Relaxed structures from a DFT study of these cases:
- an As dangling bond (backed by one As, one Ga and one In) with added SH near the interface of Al2O3 on As-terminated In0.5Ga0.5As(001)
- an As dangling bond (backed by one As, one Ga and one In) near the interface of Al2O3 on As-terminated In0.5Ga0.5As(001)

They can include metastable forms and reference structures, such as a clean host or a free molecule. Learned potentials proposed many of the starting structures, and made any amorphous part.

A periodic cell (Al58As56Ga24H4In24O81S), relaxed in HSE06:
248
Lattice="11.849 0 0 0 11.7451 0 -0.5169 -0.4714 31.2563" pbc="T T T"
As 0.921 0.742 0.226
As 7.958 2.09 0.246
As 4.155 4.711 0.203
As 8.115 7.746 0.267
As 10.645 4.825 0.376
H 5.256 5.74 0.406
As 0.652 6.492 0.47
As 9.594 9.693 0.645
As 3.457 9.347 0.656
In 5.79 8.723 1.548
In 11.797 2.761 1.555
Ga 2.648 11.479 1.6
Ga 8.521 0.005 1.737
In 5.714 2.937 1.674
Ga 9.003 5.928 1.843
Ga 2.614 5.718 1.875
In 11.693 8.6 1.862
As 4.108 1.305 3.003
As 10.084 1.386 3.095
As 7.379 4.41 3.094
As 4.184 7.187 3.157
As 7.247 10.175 3.194
As 1.408 4.121 3.277
As 1.382 10.13 3.281
As 10.138 7.279 3.491
Ga 8.684 2.828 4.557
Ga 2.802 8.637 4.646
In 11.581 11.614 4.647
In 5.651 11.66 4.626
Ga 2.839 2.724 4.656
In 5.709 5.715 4.667
Ga 8.647 8.745 4.744
In 11.713 5.642 4.757
As 1.409 1.289 6.102
As 7.313 1.359 6.056
As 4.167 4.202 6.139
As 10.02 4.225 6.136
As 1.446 7.185 6.137
As 7.275 7.223 6.136
As 4.121 10.146 6.118
As 10.037 10.175 6.178
Ga 8.662 -0.092 7.572
In 5.758 2.768 7.617
In 11.665 2.77 7.571
Ga 2.786 5.701 7.568
Ga 8.664 5.746 7.574
In 5.708 8.696 7.617
In 11.661 8.652 7.585
Ga 2.752 11.58 7.596
As 10.053 1.324 9.038
As 1.392 4.272 9.028
As 4.123 7.172 9.038
As 10.04 7.198 9.049
As 4.14 1.297 9.063
As 7.315 4.286 9.068
As 1.393 10.12 9.07
As 7.321 10.178 9.051
In 11.638 -0.145 10.515
Ga 2.768 2.807 10.473
Ga 8.708 2.81 10.487
In 5.686 5.727 10.541
In 11.61 5.697 10.51
Ga 2.755 8.611 10.508
Ga 8.683 8.7 10.511
In 5.75 -0.135 10.565
As 1.363 1.397 11.926
As 4.176 10.047 11.942
As 7.349 1.401 11.991
As 4.116 4.22 12.012
As 10.065 4.197 12.01
As 1.346 7.157 11.971
As 7.296 7.214 11.956
As 10.057 10.156 12.007
Ga 2.791 -0.126 13.214
Ga 8.745 -0.027 13.45
Ga 2.656 5.643 13.43
Ga 8.633 5.69 13.36
In 5.78 2.836 13.528
In -0.214 8.642 13.461
In 5.753 8.635 13.529
In -0.185 2.776 13.56
As 1.401 10.297 14.699
As 4.118 1.247 14.753
As 4.035 7.079 14.843
As 9.94 7.12 14.826
As 7.378 10.267 14.849
As 7.294 4.411 15.034
As 10.11 1.339 15.114
As 1.373 4.218 15.103
Ga 2.884 8.891 16.042
In 5.607 -0.194 16.328
Ga 8.738 8.765 16.256
Ga 2.763 2.499 16.398
In 11.457 5.697 16.422
Ga 8.667 2.912 16.452
In -0.084 -0.226 16.558
In 5.487 5.704 16.563
As 0.716 7.975 17.172
As 6.542 7.964 17.491
H 8.418 0.301 17.725
As 4.543 3.494 17.736
As 4.619 9.577 17.749
As 2.119 0.538 17.771
As 7.305 1.333 17.767
As 10.648 9.436 17.784
As 9.966 4.478 18.247
H 2.725 8.401 19.01
S 1.542 7.783 19.243
Al 2.996 3.944 19.443
O 9.617 -0.274 19.734
O 1.378 4.597 19.743
O 6.871 5.92 19.825
Al -0.177 3.705 19.864
Al 6.909 7.854 19.904
O -0.01 1.923 19.961
Al 8.625 5.722 19.976
Al 1.568 1.024 20.084
Al 7.465 1.734 20.204
O 6.927 9.63 20.181
O 4.554 0.331 20.329
O 8.778 7.497 20.397
Al 10.397 1.023 20.504
O 9.135 2.317 20.52
O 3.812 5.191 20.506
Al 8.344 10.657 20.519
O 2.759 2.467 20.631
O 6.093 2.779 20.708
Al 5.666 10.837 20.712
Al 4.499 1.946 20.768
Al 5.457 5.763 20.87
Al 2.091 5.914 20.945
O 7.161 0.163 20.99
O 5.465 7.528 21.112
O 1.148 -0.139 21.305
O 11.142 3.852 21.588
O 8.737 4.954 21.595
O 0.367 6.404 21.642
O 2.695 7.478 21.622
Al 9.85 8.236 21.681
O -0.317 8.882 21.929
O 9.131 9.864 21.886
Al 9.34 3.318 22.011
Al 4.193 8.306 22.109
O 4.758 10.036 22.071
O 10.507 0.729 22.28
O 2 4.771 22.428
O 6.237 5.131 22.392
Al 0.65 10.392 22.404
O 4.412 2.659 22.496
Al 6.178 3.331 22.458
Al 1.086 7.833 22.478
O 7.793 2.552 22.641
Al 0.216 4.968 22.621
Al 2.719 3.226 22.728
Al 7.922 5.883 22.922
O 9.254 7.16 22.99
O 1.912 9.401 23.11
Al 9.736 10.837 23.236
Al 11.427 1.839 23.328
O 1.246 2.453 23.301
Al 4.796 10.986 23.627
O 10.102 2.979 23.667
O 5.895 0.756 23.759
O 4.143 7.745 23.812
O 11.406 10.751 23.849
O 8.475 0.019 24.024
Al 7.482 1.482 24.015
O 3.545 0.525 24.139
O 1.241 7.278 24.167
O 6.119 3.166 24.309
O -0.383 5.14 24.317
O 7.095 7.023 24.278
Al 4.641 1.956 24.439
O 8.331 4.841 24.377
O 6.135 10.019 24.408
O 9.042 9.431 24.53
O 3.231 3.321 24.609
Al 8.808 7.707 24.633
Al 2.587 8.565 24.612
Al 9.974 4.272 24.886
Al 5.415 7.182 24.861
O 3.771 9.984 24.892
O -0.001 1.415 25.01
Al 7.719 10.453 24.981
Al 6.695 4.637 25.108
Al 1.544 2.415 25.199
O 5.128 5.475 25.304
Al -0.112 -0.264 25.417
Al 0.839 6.019 25.368
Al 3.026 -0.28 25.695
O 7.903 1.67 25.808
Al 3.614 4.614 25.826
O 2.513 5.916 25.981
O 9.597 6.982 25.961
Al 5.325 9.861 26.027
O 1.365 10.758 25.969
O 1.016 3.734 26.223
O 2.466 1.329 26.284
O 4.945 1.995 26.264
O 9.877 3.45 26.444
O 5.356 8.107 26.371
O 2.245 8.453 26.364
O 10.34 0.06 26.498
Al 9.525 1.673 26.613
O 7.119 10.278 26.618
Al 6.564 2.339 26.761
O 6.844 4.097 26.754
O 0.317 6.681 26.95
O 4.424 11.133 26.904
Al 10.611 7.549 27.243
O 11.157 9.251 27.278
Al 1.146 9.564 27.371
Al 3.51 2.039 27.545
O 3.514 3.856 27.468
Al 2.172 6.994 27.501
Al 1.137 3.671 27.972
Al 10.634 10.826 27.999
Al 5.225 7.629 28.098
Al 9.71 3.717 28.304
O 3.853 6.539 28.289
Al 7.693 10.032 28.279
O 9.382 1.946 28.378
O 6.903 2.019 28.423
Al 6.775 4.847 28.35
O 6.602 6.579 28.448
O 8.388 8.477 28.398
O 0.47 11.124 28.396
O 1.855 2.133 28.614
O -0.474 4.119 28.655
O 1.711 5.29 28.716
O 1.779 8.45 28.689
O 9.057 11.127 28.723
Al 4.757 11.227 28.668
O 8.481 4.919 28.756
O 10.341 6.771 28.833
O 4.712 9.171 28.816
O 4.459 1.346 28.913
Al 3.633 4.894 28.988
O 6.552 11.181 29.036
Al 8.447 6.868 29.102
Al 8.007 0.816 29.213
O 5.442 4.099 29.216
O 2.982 11.047 29.204
Al -0.067 5.752 29.305
Al 1.556 0.466 29.359
Al 3.063 9.285 29.608
Al 5.682 2.359 29.699
H 9.485 9.434 30.47

A periodic cell (Al58As56Ga24H4In24O81S), relaxed in HSE06:
248
Lattice="11.849 0 0 0 11.7451 0 -0.5169 -0.4714 31.2563" pbc="T T T"
As 0.91 0.734 0.222
As 4.152 4.712 0.209
As 7.963 2.089 0.253
As 8.108 7.74 0.267
As 10.639 4.817 0.384
H 5.255 5.738 0.422
As 0.646 6.484 0.487
As 9.585 9.687 0.648
As 3.446 9.335 0.653
In 11.79 2.75 1.56
In 5.778 8.718 1.553
Ga 2.635 11.467 1.598
Ga 8.516 -0.002 1.744
In 5.706 2.925 1.677
Ga 8.991 5.919 1.843
Ga 2.609 5.711 1.886
In 11.677 8.592 1.872
As 4.094 1.295 3
As 10.077 1.377 3.102
As 7.368 4.401 3.094
As 4.174 7.182 3.165
As 7.236 10.167 3.198
As 1.4 4.111 3.281
As 1.369 10.123 3.281
As 10.123 7.267 3.495
Ga 8.671 2.818 4.56
Ga 2.784 8.631 4.649
In 5.634 11.65 4.627
Ga 2.828 2.712 4.66
In 5.697 5.702 4.67
Ga 8.632 8.732 4.749
In 11.567 11.599 4.655
In 11.699 5.629 4.759
As 1.397 1.277 6.104
As 7.296 1.35 6.054
As 4.155 4.19 6.141
As 10.004 4.214 6.137
As 1.427 7.178 6.136
As 7.26 7.21 6.14
As 4.097 10.144 6.118
As 10.021 10.16 6.183
Ga 8.638 -0.108 7.569
In 5.744 2.757 7.624
In 11.648 2.754 7.567
Ga 2.771 5.695 7.563
Ga 8.649 5.731 7.58
In 11.641 8.635 7.596
In 5.679 8.684 7.605
Ga 2.733 11.575 7.61
As 10.034 1.307 9.029
As 1.374 4.265 9.013
As 4.107 7.162 9.034
As 7.283 10.165 9.038
As 4.122 1.296 9.075
As 7.302 4.272 9.077
As 10.018 7.181 9.06
As 1.376 10.103 9.079
Ga 2.752 2.826 10.474
Ga 8.698 2.785 10.488
In 5.673 5.726 10.542
In 11.595 5.669 10.512
Ga 2.743 8.597 10.515
Ga 8.628 8.681 10.5
In 11.602 11.574 10.514
In 5.724 -0.153 10.573
As 1.337 1.396 11.887
As 7.333 1.379 11.99
As 4.094 4.249 12.023
As 10.05 4.171 12.016
As 1.335 7.131 11.966
As 7.264 7.205 11.98
As 4.163 10.026 11.96
As 9.977 10.146 11.981
Ga 2.76 -0.117 13.175
Ga 8.603 5.654 13.365
In 11.532 8.579 13.375
Ga 8.671 -0.072 13.484
In 5.775 2.851 13.497
Ga 2.678 5.693 13.482
In -0.194 2.737 13.555
In 5.737 8.629 13.589
As 1.251 10.293 14.539
As 4.18 1.186 14.686
As 9.937 7.061 14.823
As 7.274 4.383 15.038
As 4.012 7.138 14.956
As 7.422 10.172 14.951
As 10.085 1.314 15.123
As 1.398 4.156 15.084
Ga 2.715 8.995 15.952
Ga 2.904 2.483 16.296
In 5.605 11.457 16.345
In 11.457 5.607 16.377
Ga 8.732 8.541 16.42
Ga 8.644 2.886 16.468
In -0.194 11.352 16.466
In 5.586 5.767 16.646
As 0.698 7.895 17.105
As 6.546 8.049 17.475
H 8.416 0.282 17.739
As 2.021 0.509 17.712
As 4.577 3.507 17.722
As 7.289 1.299 17.784
As 3.674 10.379 17.772
As 10.698 9.327 17.885
As 9.976 4.45 18.249
S 2.051 7.252 18.803
H 2.651 8.442 19.035
Al 3.03 3.944 19.43
O 9.653 -0.281 19.727
O 1.397 4.557 19.755
O 6.882 5.915 19.842
O 0.034 1.892 19.907
Al -0.156 3.681 19.86
Al 6.918 7.862 19.851
Al 8.636 5.732 19.96
Al 1.617 0.999 20.082
Al 7.487 1.73 20.215
O 6.934 9.648 20.188
O 4.616 0.327 20.363
O 8.802 7.497 20.395
Al 10.429 1.019 20.495
O 9.164 2.309 20.526
O 2.794 2.409 20.493
O 3.836 5.16 20.535
Al 8.378 10.649 20.51
O 6.111 2.77 20.721
Al 4.512 1.949 20.768
Al 5.732 10.859 20.794
Al 5.47 5.776 20.877
Al 2.102 5.924 20.921
O 7.226 0.167 21.038
O 5.459 7.542 21.092
O 1.195 -0.153 21.297
O 11.18 3.818 21.594
O 8.77 4.958 21.588
O 0.376 6.411 21.609
O 2.689 7.508 21.577
Al 9.881 8.229 21.662
O -0.28 8.888 21.888
O 9.163 9.858 21.88
Al 9.358 3.32 22.009
Al 4.193 8.313 22.095
O 4.779 10.041 22.096
O 10.56 0.738 22.271
O 2.012 4.806 22.44
O 6.256 5.141 22.4
Al 0.666 10.394 22.401
O 4.391 2.689 22.484
Al 6.185 3.342 22.458
Al 1.107 7.84 22.453
O 7.808 2.57 22.647
Al 0.224 4.984 22.605
Al 2.753 3.308 22.85
Al 7.945 5.891 22.909
O 9.285 7.165 22.989
O 1.933 9.41 23.106
Al 9.747 10.825 23.237
Al 11.454 1.867 23.318
O 1.281 2.48 23.329
Al 4.802 10.993 23.645
O 5.906 0.771 23.744
O 10.115 2.986 23.671
O 4.15 7.747 23.8
O 11.416 10.731 23.844
O 8.495 0.025 24.02
Al 7.5 1.484 24.006
O 1.252 7.289 24.145
O 3.562 0.535 24.161
O 6.117 3.177 24.306
O -0.371 5.15 24.308
O 7.11 7.042 24.262
O 8.342 4.853 24.377
O 6.15 10.043 24.423
Al 4.663 1.958 24.458
O 9.054 9.439 24.529
O 3.26 3.342 24.648
Al 8.823 7.713 24.625
Al 2.599 8.573 24.605
Al 5.432 7.198 24.848
Al 9.985 4.282 24.886
O 3.784 9.988 24.901
O 0.012 1.402 24.994
Al 7.738 10.465 24.992
Al 6.706 4.645 25.104
Al 1.54 2.402 25.23
O 5.145 5.494 25.311
Al -0.108 -0.274 25.408
Al 0.84 6.051 25.352
Al 3.037 -0.28 25.71
O 7.911 1.673 25.803
Al 3.638 4.639 25.857
O 2.505 5.912 25.978
O 9.602 6.99 25.96
Al 5.342 9.869 26.039
O 1.374 10.76 25.966
O 1.009 3.711 26.248
O 2.479 1.327 26.303
O 4.961 1.995 26.276
O 9.884 3.456 26.443
O 5.368 8.113 26.367
O 2.249 8.451 26.355
O 10.35 0.064 26.496
Al 9.534 1.677 26.609
O 7.139 10.281 26.628
Al 6.579 2.342 26.767
O 6.851 4.101 26.752
O 0.319 6.697 26.935
O 4.437 11.136 26.915
Al 10.613 7.556 27.247
O 11.162 9.258 27.279
Al 1.152 9.565 27.366
O 3.528 3.863 27.483
Al 2.167 6.994 27.5
Al 3.521 2.045 27.562
Al 1.137 3.671 27.99
Al 10.647 10.835 28.001
Al 5.23 7.63 28.093
Al 9.715 3.719 28.304
Al 6.781 4.852 28.35
O 3.857 6.538 28.28
Al 7.709 10.032 28.29
O 9.391 1.948 28.374
O 6.916 2.023 28.429
O 6.609 6.583 28.444
O 8.405 8.477 28.402
O 0.485 11.129 28.393
O 1.87 2.138 28.632
O -0.472 4.117 28.672
O 1.709 5.299 28.721
O 1.787 8.454 28.683
O 9.071 11.13 28.729
Al 4.769 11.231 28.679
O 8.487 4.923 28.754
O 10.352 6.771 28.836
O 4.719 9.17 28.816
O 4.473 1.349 28.924
Al 3.639 4.901 29.001
O 6.564 11.18 29.044
Al 8.454 6.868 29.107
Al 8.019 0.818 29.219
O 5.455 4.105 29.225
O 2.995 11.051 29.214
Al -0.068 5.748 29.329
Al 1.565 0.467 29.367
Al 3.07 9.286 29.608
Al 5.697 2.366 29.708
H 9.483 9.429 30.476

A periodic cell (Al58As56Ga24H4In24O81S, charge -1, net moment 1 μB), relaxed in HSE06:
248
Lattice="11.849 0 0 0 11.7451 0 -0.5169 -0.4714 31.2563" pbc="T T T"
As 0.92 0.765 0.217
As 7.942 2.091 0.221
As 4.157 4.737 0.207
As 8.107 7.757 0.263
As 10.652 4.868 0.389
H 5.257 5.77 0.395
As 0.663 6.527 0.473
As 9.58 9.71 0.641
As 3.448 9.37 0.65
In 11.799 2.789 1.549
In 5.782 8.747 1.548
Ga 2.647 11.507 1.594
Ga 8.51 0.031 1.731
In 5.715 2.969 1.665
Ga 2.618 5.751 1.88
Ga 9 5.963 1.853
In 11.687 8.636 1.861
As 4.103 1.343 3.003
As 10.074 1.422 3.09
As 7.374 4.442 3.097
As 4.175 7.225 3.171
As 7.23 10.211 3.195
As 1.401 4.158 3.281
As 1.376 10.169 3.283
As 10.132 7.321 3.499
In 5.64 -0.045 4.635
Ga 8.678 2.866 4.566
In 11.574 11.659 4.649
Ga 2.832 2.764 4.662
In 5.705 5.751 4.674
Ga 2.788 8.678 4.662
Ga 8.634 8.79 4.748
In 11.707 5.683 4.767
As 1.395 1.34 6.112
As 7.297 1.407 6.067
As 4.154 4.248 6.146
As 10.007 4.273 6.147
As 7.259 7.272 6.145
As 4.103 10.196 6.132
As 1.425 7.235 6.158
As 10.018 10.23 6.178
Ga 2.733 -0.109 7.617
Ga 8.647 -0.042 7.587
In 5.741 2.82 7.637
In 11.655 2.824 7.591
Ga 2.773 5.749 7.585
Ga 8.649 5.8 7.589
In 5.686 8.742 7.634
In 11.633 8.714 7.602
As 1.379 4.328 9.05
As 4.114 1.362 9.087
As 10.037 1.381 9.053
As 7.292 4.348 9.083
As 4.096 7.225 9.058
As 10.009 7.264 9.066
As 1.358 10.189 9.087
As 7.298 10.232 9.062
Ga 2.75 2.873 10.524
Ga 8.694 2.874 10.501
In 11.606 5.782 10.52
Ga 2.706 8.666 10.524
Ga 8.643 8.76 10.547
In 5.728 -0.077 10.58
In 11.624 -0.062 10.56
In 5.664 5.787 10.573
As 4.126 10.113 11.929
As 1.342 1.479 11.989
As 7.328 1.465 11.994
As 10.056 4.285 12
As 1.309 7.235 12.017
As 7.244 7.288 12.004
As 10.037 10.215 12.022
As 4.089 4.304 12.061
Ga 2.756 -0.095 13.261
Ga 8.623 5.757 13.369
Ga 8.729 0.036 13.453
Ga 2.635 5.739 13.507
In 11.587 8.72 13.532
In -0.183 2.94 13.605
In 5.759 2.888 13.551
In 5.617 8.681 13.561
As 4.096 1.296 14.766
As 1.378 10.337 14.76
As 7.263 10.355 14.79
As 9.902 7.175 14.87
As 7.31 4.456 15.021
As 3.902 7.218 14.971
As 10.079 1.473 15.075
As 1.336 4.383 15.208
Ga 8.464 8.744 16.157
In 5.582 -0.123 16.379
Ga 2.768 2.585 16.409
Ga 2.606 8.918 16.383
In -0.024 0.048 16.485
Ga 8.705 3.019 16.505
In 5.452 5.707 16.479
In 11.551 6.061 16.609
As 10.483 9.68 17.324
As 6.456 7.971 17.52
H 8.489 0.332 17.699
As 4.704 3.411 17.672
As 2.153 0.609 17.799
As 7.366 1.358 17.755
As 0.518 8.278 17.808
As 4.609 9.684 17.843
As 10.073 4.512 18.242
S 2.755 6.689 18.58
H 3.976 7.2 18.823
Al 3.175 4.514 19.033
Al -0.063 3.624 19.85
O 1.52 4.437 19.753
O 6.946 5.89 19.837
O 9.674 11.362 19.751
O -0.01 1.842 19.944
Al 6.956 7.811 19.913
Al 8.705 5.688 19.975
Al 1.576 0.973 20.159
Al 7.447 1.712 20.207
O 6.96 9.579 20.185
O 4.618 0.374 20.258
O 8.836 7.475 20.382
Al 10.411 0.952 20.499
O 9.145 2.25 20.497
Al 8.356 10.617 20.527
O 3.967 5.022 20.621
Al 5.649 10.804 20.61
O 6.091 2.781 20.694
Al 4.45 1.977 20.75
O 2.676 2.198 20.933
Al 5.559 5.701 20.915
O 7.169 0.122 20.951
Al 2.212 5.8 20.979
O 5.515 7.474 21.12
O 1.059 -0.263 21.262
O 11.192 3.777 21.565
O 8.807 4.919 21.596
O 0.454 6.316 21.566
O 2.716 7.442 21.553
Al 9.858 8.203 21.694
O -0.3 8.786 21.91
O 9.144 9.827 21.905
Al 9.372 3.26 21.976
O 4.753 10.018 22.012
Al 4.208 8.274 22.059
O 10.488 0.694 22.294
O 2.043 4.684 22.45
O 6.323 5.09 22.435
Al 1.126 7.751 22.425
Al 0.63 10.3 22.401
O 4.466 2.646 22.531
Al 6.193 3.288 22.454
O 7.806 2.504 22.61
Al 2.686 3.062 22.577
Al 0.266 4.903 22.586
Al 7.981 5.829 22.928
O 9.263 7.133 23.001
O 1.914 9.335 23.088
Al 9.736 10.835 23.228
Al 11.415 1.798 23.342
O 1.221 2.408 23.335
Al 4.802 10.957 23.583
O 10.099 2.943 23.651
O 5.902 0.715 23.772
O 4.16 7.712 23.772
O 11.403 10.7 23.845
O 8.467 -0.008 24.021
Al 7.48 1.466 24.011
O 3.543 0.49 24.11
O 1.279 7.196 24.125
O 6.178 3.114 24.328
O -0.364 5.098 24.279
O 7.11 6.968 24.304
Al 4.634 1.937 24.408
O 8.369 4.808 24.384
O 6.13 9.967 24.375
O 9.034 9.399 24.545
O 3.232 3.253 24.63
Al 8.805 7.678 24.644
Al 2.599 8.509 24.576
Al 5.418 7.143 24.837
Al 10.003 4.233 24.865
O 3.767 9.949 24.86
O -0.035 1.392 25.04
Al 7.704 10.422 24.96
Al 6.717 4.627 25.083
Al 1.556 2.399 25.184
O 5.133 5.434 25.275
Al 0.872 5.942 25.34
Al -0.117 -0.3 25.409
Al 3.024 -0.311 25.663
O 7.928 1.642 25.803
Al 3.626 4.563 25.796
O 2.542 5.88 25.973
O 9.597 6.948 25.968
Al 5.31 9.825 25.992
O 1.363 10.727 25.958
O 1.013 3.728 26.207
O 2.456 1.287 26.275
O 4.949 1.958 26.253
O 2.242 8.418 26.331
O 9.9 3.421 26.43
O 5.342 8.071 26.352
O 10.332 0.003 26.492
Al 9.552 1.637 26.589
O 7.098 10.248 26.598
Al 6.572 2.327 26.719
O 6.852 4.087 26.738
O 0.337 6.635 26.914
O 4.412 11.091 26.882
Al 10.645 7.501 27.219
O 11.166 9.207 27.271
Al 1.153 9.533 27.347
Al 3.516 2.009 27.513
O 3.515 3.826 27.46
Al 2.18 6.965 27.47
Al 1.137 3.648 27.958
Al 10.629 10.78 27.988
Al 5.227 7.603 28.081
Al 9.713 3.693 28.27
Al 6.778 4.819 28.337
O 3.853 6.516 28.284
Al 7.678 10.016 28.259
O 9.39 1.92 28.359
O 6.907 2.006 28.391
O 6.604 6.551 28.441
O 8.367 8.463 28.409
O 0.462 11.089 28.394
O 1.848 2.108 28.597
Al 4.753 11.205 28.641
O 11.373 4.09 28.656
O 8.486 4.893 28.746
O 1.709 5.257 28.718
O 1.791 8.423 28.665
O 9.051 11.101 28.711
O 10.352 6.747 28.818
O 4.714 9.144 28.808
O 4.454 1.321 28.894
Al 3.631 4.869 28.971
O 6.546 11.171 29.016
Al 8.449 6.847 29.081
Al 8.01 0.804 29.18
O 5.442 4.075 29.209
O 2.979 11.025 29.187
Al 1.551 0.444 29.334
Al -0.068 5.718 29.315
Al 3.064 9.264 29.59
Al 5.686 2.332 29.662
H 9.465 9.453 30.466

A periodic cell (Al58As56Ga24H4In24O81S, charge -2), relaxed in HSE06:
248
Lattice="11.849 0 0 0 11.7451 0 -0.5169 -0.4714 31.2563" pbc="T T T"
As 0.921 0.756 0.207
As 7.948 2.094 0.216
As 4.155 4.727 0.196
As 8.102 7.746 0.253
As 10.636 4.834 0.375
H 5.252 5.757 0.409
As 0.643 6.5 0.461
As 3.442 9.354 0.639
As 9.575 9.697 0.638
In 5.77 8.728 1.55
In 11.789 2.766 1.552
Ga 2.636 11.487 1.593
Ga 8.504 0.017 1.724
In 5.708 2.949 1.658
Ga 8.99 5.938 1.841
Ga 2.605 5.727 1.869
In 11.676 8.607 1.859
As 4.096 1.319 2.997
As 10.066 1.395 3.092
As 7.364 4.419 3.093
As 4.163 7.198 3.166
As 7.226 10.191 3.189
As 1.394 4.135 3.277
As 1.364 10.142 3.278
As 10.12 7.291 3.493
Ga 8.667 2.838 4.568
In 5.629 11.672 4.636
Ga 2.822 2.736 4.661
In 5.691 5.722 4.676
Ga 2.776 8.649 4.661
Ga 8.624 8.758 4.749
In 11.561 11.624 4.656
In 11.696 5.655 4.769
As 1.386 1.307 6.107
As 7.288 1.375 6.066
As 4.145 4.213 6.146
As 9.999 4.239 6.145
As 7.249 7.24 6.143
As 4.094 10.162 6.127
As 1.416 7.203 6.157
As 10.007 10.19 6.183
Ga 8.632 -0.082 7.595
In 5.729 2.78 7.646
In 11.643 2.785 7.596
Ga 2.76 5.712 7.591
Ga 8.639 5.764 7.595
In 5.675 8.706 7.64
In 11.622 8.671 7.617
Ga 2.722 11.597 7.62
As 4.104 1.315 9.087
As 10.027 1.337 9.051
As 1.368 4.286 9.051
As 7.284 4.309 9.082
As 4.088 7.185 9.058
As 10 7.216 9.075
As 1.352 10.148 9.09
As 7.281 10.193 9.068
Ga 2.737 2.823 10.531
Ga 8.682 2.828 10.507
In 11.591 5.726 10.544
Ga 2.699 8.621 10.537
In 5.702 -0.131 10.605
In 11.609 -0.112 10.571
In 5.655 5.746 10.582
Ga 8.632 8.72 10.56
As 1.33 1.427 11.992
As 7.309 1.422 11.992
As 10.048 4.213 12.015
As 1.308 7.181 12.015
As 7.237 7.241 12.006
As 4.106 10.059 11.96
As 10.023 10.171 12.027
As 4.083 4.252 12.056
Ga 2.721 -0.149 13.299
Ga 8.621 5.706 13.376
Ga 8.705 -0.001 13.467
Ga 2.634 5.68 13.517
In 11.584 8.665 13.534
In 5.744 2.837 13.566
In -0.196 2.854 13.64
In 5.618 8.624 13.594
As 4.078 1.25 14.781
As 9.899 7.128 14.848
As 1.341 10.277 14.79
As 7.271 10.293 14.797
As 7.301 4.404 15.026
As 3.902 7.147 14.983
As 10.082 1.371 15.106
As 1.329 4.32 15.204
Ga 8.619 8.789 16.18
In 5.57 -0.189 16.376
Ga 2.719 2.499 16.436
Ga 2.546 8.82 16.395
Ga 8.711 2.961 16.495
In 5.47 5.666 16.524
In -0.186 -0.233 16.602
In -0.271 6.055 16.579
As 6.483 7.96 17.488
H 8.463 0.285 17.678
As 7.35 1.32 17.744
As 4.66 3.335 17.709
As 2.057 0.53 17.78
As 10.337 9.548 17.76
As 4.585 9.631 17.832
As 0.539 8.183 17.876
As 10.063 4.525 18.226
S 2.858 6.695 18.584
H 4.128 7.088 18.804
Al 3.172 4.511 19.049
O 9.61 -0.218 19.767
Al -0.072 3.683 19.85
O 1.514 4.489 19.763
O 6.938 5.891 19.833
Al 6.955 7.83 19.885
O 0.001 1.905 19.954
Al 8.698 5.701 19.965
Al 1.573 0.997 20.131
O 4.619 0.399 20.243
Al 7.469 1.713 20.187
O 6.956 9.601 20.169
O 8.813 7.481 20.398
Al 10.407 1.058 20.51
O 9.134 2.338 20.51
Al 8.358 10.643 20.486
O 3.975 5.021 20.643
Al 5.651 10.831 20.595
Al 4.465 2.023 20.671
O 6.124 2.797 20.689
O 2.685 2.236 20.884
Al 5.563 5.719 20.919
O 7.162 0.138 20.963
Al 2.223 5.839 20.971
O 5.524 7.492 21.123
O 1.06 -0.211 21.271
O 11.198 3.812 21.584
O 8.812 4.96 21.603
O 0.461 6.351 21.57
O 2.722 7.477 21.553
Al 9.86 8.239 21.67
O -0.293 8.819 21.901
O 9.162 9.874 21.875
Al 9.367 3.31 21.998
Al 4.22 8.302 22.046
O 4.755 10.046 22.005
O 10.49 0.763 22.298
Al 6.197 3.306 22.443
O 6.328 5.113 22.446
Al 1.13 7.788 22.417
Al 0.635 10.333 22.387
O 4.468 2.671 22.509
Al 2.696 3.094 22.514
O 2.055 4.722 22.45
O 7.817 2.544 22.64
Al 0.28 4.942 22.59
Al 7.986 5.873 22.918
O 9.277 7.171 22.996
O 1.917 9.373 23.085
Al 9.748 10.912 23.177
Al 11.438 1.863 23.329
O 1.25 2.45 23.319
Al 4.807 10.99 23.568
O 10.113 2.99 23.668
O 5.905 0.744 23.776
O 4.166 7.746 23.767
O 11.399 10.738 23.823
O 8.473 0.02 24.014
Al 7.483 1.49 24.013
O 3.545 0.521 24.106
O 1.287 7.236 24.123
O 6.169 3.144 24.329
O -0.351 5.139 24.287
O 7.118 7.006 24.3
Al 4.634 1.972 24.395
O 8.374 4.851 24.384
O 6.135 9.995 24.363
O 9.043 9.422 24.548
O 3.251 3.282 24.645
Al 8.821 7.707 24.637
Al 2.608 8.547 24.564
Al 5.427 7.181 24.828
Al 10.009 4.283 24.871
O 3.775 9.982 24.854
Al 7.715 10.441 24.94
O -0.006 1.426 25.017
Al 6.717 4.66 25.065
Al 1.585 2.431 25.169
O 5.139 5.475 25.276
Al 0.881 5.989 25.335
Al -0.108 -0.262 25.381
Al 3.029 -0.281 25.654
O 7.938 1.672 25.801
Al 3.636 4.596 25.794
O 1.365 10.754 25.941
O 2.546 5.909 25.975
O 9.612 6.969 25.962
Al 5.318 9.86 25.979
O 1.026 3.743 26.208
O 2.463 1.311 26.278
O 4.958 1.974 26.252
O 5.348 8.107 26.347
O 2.252 8.449 26.324
O 9.906 3.459 26.433
O 10.354 0.049 26.482
Al 9.562 1.675 26.581
O 7.106 10.28 26.584
Al 6.578 2.359 26.707
O 6.854 4.119 26.725
O 0.347 6.667 26.922
O 4.414 11.113 26.882
Al 10.65 7.534 27.215
O 11.174 9.239 27.266
Al 1.161 9.563 27.333
Al 3.532 2.035 27.504
O 3.529 3.854 27.459
Al 2.194 6.998 27.463
Al 1.149 3.669 27.953
Al 10.645 10.819 27.973
Al 5.236 7.633 28.073
Al 7.691 10.044 28.239
Al 9.723 3.721 28.272
Al 6.785 4.847 28.323
O 3.863 6.545 28.282
O 9.401 1.948 28.355
O 6.917 2.041 28.383
O 6.613 6.58 28.427
O 8.374 8.49 28.401
O 0.48 11.118 28.383
O 1.86 2.134 28.602
O -0.464 4.118 28.65
Al 4.764 11.231 28.635
O 8.493 4.923 28.737
O 1.722 5.283 28.714
O 1.8 8.454 28.656
O 9.064 11.128 28.695
O 10.359 6.776 28.813
O 4.726 9.17 28.81
O 4.466 1.347 28.89
Al 3.641 4.895 28.966
O 6.559 11.199 29.002
Al 8.454 6.871 29.071
Al 8.019 0.83 29.166
O 5.455 4.107 29.207
O 2.995 11.051 29.197
Al 1.565 0.469 29.332
Al -0.051 5.751 29.289
Al 3.075 9.289 29.586
Al 5.696 2.361 29.656
H 9.463 9.444 30.463
